{"formula": "zinc phosphorus triselenide (Zn₂P₂Se₆)", "sg": "C2/m, monoclinic", "xc": "HSE06 hybrid DFT", "computed smallest direct gap [eV]": 2.56}
{"formula": "InGaF₄", "sg": "Cmcm, orthorhombic", "xc": "r2SCAN meta-GGA", "magnetic moment per atom [Bohr magnetons per atom]": 0.00}
{"formula": "bismutohauchecornite (Bi₂Ni₉S₈)", "xc": "r²SCAN+rVV10, from the Fermi surface", "average plasma frequency [eV]": 2.13}
{"formula": "LiGeI₃", "sg": "R3c, rhombohedral", "xc": "r2SCAN meta-GGA", "electronic contribution to the dielectric constant": 6.97}
{"formula": "ScTaOs₂", "sg": "Fm3̄m, cubic", "xc": "DFT (PBEsol)", "magnetic moment per atom [Bohr magnetons per atom]": 0.00}
{"formula": "Ti3O4F4", "sg": "Pm", "xc": "r2SCAN meta-GGA", "density ρ [g/cm^3]": 3.21, "cohesive energy (E_coh) [eV per atom]": 6.08}
{"formula": "Cs2Cd2BiSb", "sg": "Pmm2", "xc": "r²SCAN+rVV10", "formation energy from the elements [eV per atom]": -0.46}
{"formula": "YAg₄", "sg": "I4/m, tetragonal", "xc": "DFT-LDA", "magnetic moment per atom [Bohr magnetons per atom]": 0.00}
{"formula": "NaSr₂SbO", "sg": "P4/mmm, tetragonal", "xc": "r2SCAN meta-GGA", "highest hole effective mass in any crystal direction [m_e]": 0.71, "VB1–VB2 splitting at the VBM [eV]": 0.31, "minimum interband spacing to the next-higher band over near-edge electron states [eV]": 1.37, "minimum VB1–VB2 splitting over states near the VBM [eV]": 0.23, "abs(Ec↑ − Ec↓) [eV]": 0.00, "splitting between the spin-up and spin-down valence band maxima [eV]": 0.00}
{"formula": "ThCoBN", "sg": "P4/nmm", "xc": "r2SCAN meta-GGA", "bulk resistivity at room temperature [μΩ-cm]": 18.0}
{"formula": "YCuZnSb2", "sg": "P3m1", "xc": "r2SCAN meta-GGA", "density ρ [g/cm^3]": 6.47, "cohesive energy (E_coh) [eV per atom]": 3.44, "electronic density of states at the Fermi level N(EF) [per eV per atom]": 0.07}
{"formula": "LaZnGeH", "sg": "P3m1, trigonal", "xc": "r2SCAN meta-GGA", "magnetic moment per atom [Bohr magnetons per atom]": 0.00}
{"formula": "CsCu₂I₃", "sg": "Cmcm, orthorhombic", "xc": "r²SCAN+rVV10", "density ρ [g/cm^3]": 5.23, "energy relative to the most stable decomposition products [meV/atom]": 6, "cohesive energy (E_coh) [eV per atom]": 2.96, "experiment": "density = 5.01 g/cm³ (single crystal)"}
{"formula": "PbPO₃F", "sg": "Cc, monoclinic", "xc": "r2SCAN meta-GGA", "computed smallest direct gap [eV]": 4.81}
{"formula": "PbSbO₂Br", "sg": "Cmcm, orthorhombic", "xc": "r²SCAN+rVV10", "CBM effective mass [m_e]": 0.32}
{"formula": "CuHS", "sg": "P3̄m1, trigonal", "xc": "r²SCAN+D4", "CBM effective mass [m_e]": 0.26}
{"formula": "AuCu3-type YSn₃", "xc": "linear response in r²SCAN", "electron-phonon coupling parameter λel-ph": 1.30}
{"formula": "ScZrGe", "sg": "I4/mmm, tetragonal", "xc": "r2SCAN meta-GGA", "density ρ [g/cm^3]": 5.62, "cohesive energy (E_coh) [eV per atom]": 5.26, "electronic density of states at the Fermi level N(EF) [per eV per atom]": 0.865}
{"formula": "molybdenum(VI) oxide (MoO₃)", "sg": "P31c, trigonal", "xc": "r²SCAN+rVV10", "formation energy from the elements [eV per atom]": -2.07, "experiment": "MoO3 (molybdite, Pnma): formation enthalpy = -745.2 kJ/mol (298 K)"}
{"formula": "HfZrTc4", "sg": "F-43m", "xc": "DFT (PBEsol)", "magnetic moment per atom [Bohr magnetons per atom]": 0.00}
{"formula": "Bi₃SnIF", "sg": "P3̄m1, trigonal", "xc": "r²SCAN+rVV10", "volume per atom [Å³/atom]": 32.6}
{"formula": "ZrI2Cl", "sg": "Cmcm", "xc": "r²SCAN+rVV10", "volume per atom [Å³/atom]": 34.7}
{"formula": "KBeAs", "sg": "P4/nmm", "xc": "a calculation of effective masses (r²SCAN on HSE06's structure, without spin-orbit coupling)", "direction-averaged hole mass [m_e]": 0.40, "conduction-band density of states effective mass [m_e]": 0.55, "lightest principal electron mass [m_e]": 0.30, "heaviest principal electron mass [m_e]": 0.65, "CB to CB+1 separation ΔE at the CBM k-point [eV]": 0.01, "hole DOS mass [m_e]": 2.30}
{"formula": "Li₄HfTe₄", "sg": "P2/m, monoclinic", "xc": "r2SCAN meta-GGA", "computed band gap Eg [eV]": 0.58}
{"formula": "CuZn₂GaS₄", "sg": "Pmn2₁, orthorhombic", "xc": "r2SCAN meta-GGA", "r2SCAN high-frequency relative permittivity": 6.20}
{"formula": "Y₃Zr₂In₃", "sg": "P6₃/mcm, hexagonal", "xc": "r2SCAN meta-GGA", "magnetic moment per atom [Bohr magnetons per atom]": 0.42}
{"formula": "CaIr₂Ge₂", "sg": "I4/mmm, tetragonal", "xc": "r2SCAN meta-GGA", "formation energy from the elements [eV per atom]": -0.74}
{"formula": "Li₆BeAlSi", "sg": "P6̄m2, hexagonal", "xc": "r2SCAN meta-GGA", "formation energy from the elements [eV per atom]": -0.08}
{"formula": "NaCaP", "sg": "P6̄2m, hexagonal", "xc": "r²SCAN+rVV10", "magnetic moment per atom [Bohr magnetons per atom]": 0.00}
{"formula": "Sr4PbO5", "sg": "I4/m", "xc": "r2SCAN meta-GGA", "volume per atom [Å³/atom]": 17.2}
{"formula": "TiNb₂Au₂", "sg": "I4mm, tetragonal", "xc": "DFT (PBEsol)", "electron-phonon resistivity at 300 K along the direction of highest conductivity [μΩ-cm]": 26.28, "ratio of the resistivity along the least conductive direction to that along the most conductive": 2.44, "phonon-limited electrical resistivity at 77 K from the Ziman formula [μΩ-cm]": 5.06, "phonon-limited (1/ρ)(dρ/dT) at T = 300 K [% per K]": 0.36, "Drude relaxation time at 300 K [fs]": 11.7, "Drude plasma frequency ωp from PBEsol [eV]": 3.58}
{"formula": "Hg2P2Se6", "sg": "C2/m", "xc": "HSE06 hybrid DFT", "computed smallest direct gap [eV]": 1.32}